First-principles data

Calculations on B in an interstitial position (B_{i}) in hexagonal Pd2Si (palladium silicide) in P-62m (B2H6 and H2 partial pressures of 1 bar each, compound formation neglected) with r²SCAN+rVV10 on rescaled r²SCAN geometries (remark: not checked against measurements; beyond the dilute limit, so only a formal value) yield a log10 of the equilibrium concentration of dissolved B in atoms per host atom at 400 °C of -1.1 and a log10 of the equilibrium concentration of dissolved B in atoms per host atom at 800 °C of 1.4.